Calculated properties

We ran PBEsol on HSE06 geometries on cadmium replacing magnesium in MgO (magnesium oxide) in Fm-3m (charge +1, spin 1/2, about D2h symmetry, nucleus: Mg with 6 O at 2.05 to 2.12 Å, 2.12 Å from the atom with the most spin, mean of 2 alike) (remark: the isotropic part lacks core polarization) and found that its A_iso(²⁵Mg) is 0.21 MHz and its ²⁵Mg axial hyperfine parameter b (A∥ = a + 2b) is -0.31 MHz.

We ran HSE06 on F on O's site next to Mg on Zr's site in monoclinic ZrO2 in P21/c (charge 0, spin 1/2, on the O site with 3 Zr at a mean 2.09 Å, about C1 symmetry, nucleus: Mg with 1 F at 2.06 Å and 6 O at 2.14 to 2.45 Å, part of the defect, 2.18 Å from the atom with the most spin) (remark: this charge is never the stable one; the isotropic part lacks core polarization) and found that its A_iso(²⁵Mg) is 2.13 MHz and its ²⁵Mg axial hyperfine parameter b (A∥ = a + 2b) is -0.27 MHz.

When magnesium replacing aluminum next to lanthanum replacing aluminum in α-Al2O3 (charge 0, spin 1/2, about C1 symmetry, nucleus: Mg with 6 O at 1.89 to 2.27 Å, part of the defect, 2.27 Å from the atom with the most spin) is calculated with r²SCAN on HSE06 geometries (remark: the isotropic part lacks core polarization), the A_iso(²⁵Mg) is 2.21 MHz and the ²⁵Mg axial hyperfine parameter b (A∥ = a + 2b) is 0.13 MHz.

We ran DD-PBE0 on HSE06 geometries on magnesium replacing hafnium next to carbon replacing oxygen in HfZrO4 (hafnium zirconium oxide) in Pc (polar orthorhombic phase, Hf and Zr in alternate (001) planes, charge +1, spin 1/2, on the O site with 2 Hf and 1 Zr at a mean 2.11 Å, about C1 symmetry, nucleus: Mg with 6 O at 1.95 to 2.31 Å and 1 C at 2.23 Å, part of the defect, 2.23 Å from the atom with the most spin) (remark: this charge is never the stable one; the isotropic part lacks core polarization) and found that its A_iso(²⁵Mg) is 1.06 MHz and its ²⁵Mg axial hyperfine parameter b (A∥ = a + 2b) is -0.61 MHz.